DFT results

K4Zr5O12 [P-3m1], potassium-site cesium (site 2 of 2), site fraction 1/8; hybrid DFT (HSE06); ΔE_sub: 0.84 eV
Ru2NiCu [P4/mmm], copper-site iron, site fraction 1/9; DFT (r2SCAN) (remark: doubtful: the cells may be in different spin or electronic states, so their differences needn't come from the stated change); ΔE_sub: -0.55 eV
In5GaP4As2 [P-4m2], indium-site magnesium (next to 2 As and 2 P), site fraction 1/10; r2SCAN+SOC; ΔE_sub: 0.18 eV
SnS2 [R-3m], tin-site titanium (site 1 of 2), site fraction 1/12; DFT (r2SCAN) (remark: doubtful: it includes the strain energy of another functional's geometry); ΔE_sub: -2.35 eV
ScNiGa4 [P21/m], gallium-site cadmium (2-fold site), site fraction 1/16; r2SCAN+rVV10+SOC (remark: doubtful: it includes the strain energy of another functional's geometry); ΔE_sub: 0.63 eV
AlCl3, aluminum-site lead in a sheet, site fraction 1/8; DFT-LDA (remark: doubtful: it includes the strain energy of another functional's geometry); ΔE_sub: 3.78 eV
SrY2O4 [Cmcm], strontium-site barium, site fraction 1/4; r2SCAN+D3(BJ) (remark: doubtful: it includes the strain energy of another functional's geometry); ΔE_sub: 0.50 eV
Rb2CdGe [Cmcm], germanium-site tin, site fraction 1/8; hybrid DFT (HSE06); ΔE_sub: -0.37 eV
β-WSi2, silicon-site thallium, site fraction 1/18; DFT (r2SCAN); ΔE_sub: 3.64 eV
Mg3BN3 [P63/mmc], nitrogen-site arsenic (5-fold site), site fraction 1/24; PET-OMat-S (machine-learned potential); ΔE_sub: 3.07 eV
Nb4MoCN4 [P3m1], niobium-site tantalum (site 2 of 4), site fraction 1/16; DFT (r2SCAN); ΔE_sub: -0.02 eV
Ti4Ir7Si6 [Im-3m], titanium-site magnesium, site fraction 1/8; DFT (r2SCAN); ΔE_sub: 0.49 eV
W2Mo4C5Si [P3m1], Sn substituting for Si, 1 in 4; rev-vdW-DF2 (remark: doubtful: it includes the strain energy of another functional's geometry); ΔE_sub: 2.61 eV
Sr7In3O2 [P2/m], Ge substituting for In (next to 2 In and 10 Sr), 1 in 6; hybrid DFT (HSE06); ΔE_sub: 0.13 eV
rock-salt CaO [Fm-3m], H substituting for O, 1 in 27; rev-vdW-DF2 (remark: doubtful: it includes the strain energy of another functional's geometry); ΔE_sub: 6.45 eV
CaFeIrP2 [I-4m2], phosphorus-site sulfur, site fraction 1/10; DFT-LDA (remark: doubtful: it includes the strain energy of another functional's geometry); ΔE_sub: 1.26 eV
Fe3Si [Fm-3m], silicon-site gold, site fraction 1/8; r2SCAN+rVV10; ΔE_sub: 2.19 eV
Pt2In3 [P-3m1], indium-site sodium (6-fold site), site fraction 1/18; hybrid DFT (HSE06) (remark: doubtful: it includes the strain energy of another functional's geometry); ΔE_sub: 0.54 eV
TiNb2Ru4Al [R-3m], aluminum-site lead, site fraction 1/4; rVV10 (remark: doubtful: it includes the strain energy of another functional's geometry); ΔE_sub: 3.28 eV
HfGeSiN4 [I212121], silicon-site aluminum, site fraction 1/4; hybrid DFT (HSE06) (remark: doubtful: it includes the strain energy of another functional's geometry); ΔE_sub: 2.20 eV
NiAs-type SnCu [P63/mmc], tin-site molybdenum, site fraction 1/16; DFT (r2SCAN); ΔE_sub: 2.63 eV
HfZrCS [P-6m2], sulfur-site phosphorus (next to 6 Hf), site fraction 1/8; PET-MAD-S 1.6 (machine-learned potential); ΔE_sub: 1.02 eV
NaCl-type SnSe, selenium-site arsenic, site fraction 1/16; hybrid DFT (HSE06) (remark: doubtful: it includes the strain energy of another functional's geometry); ΔE_sub: 1.01 eV
PtAg3 [Pm-3m], silver-site zinc, site fraction 1/24; r2SCAN+D3(BJ); ΔE_sub: -0.77 eV